Simulation summary

[PET-OMat-S (machine-learned potential)] Zr3PdNi3Bi4 (Pm): compression modulus = 65 GPa
[PET-MAD-S 1.6+D3(BJ) (machine-learned potential)] CSe2 (carbon diselenide) (P42/mnm), pressure: 1.5 GPa: compression modulus = 14 GPa
[DFT-HSE06] ordered TiCuGe0.5Si0.5Sb (P-4m2): compression modulus = 107 GPa
[MACE-MPA-0 (machine-learned potential)] Hf2Pt3Mn3 (Pmmm): compression modulus = 184 GPa
[DFT-r2SCAN] Ni2ZnSi2 (C2/m): compression modulus = 139 GPa
[DFT-r2SCAN] Ba3Zn2Ge2 (Immm): compression modulus = 34 GPa
[DFT-r2SCAN] WC-type TaC (P-6m2): compression modulus = 305 GPa [expt.: TaC (Fm-3m): bulk modulus 330 GPa]
[SevenNet-l3i5 (machine-learned potential)] CaPt2Al (P4/mmm): compression modulus = 120 GPa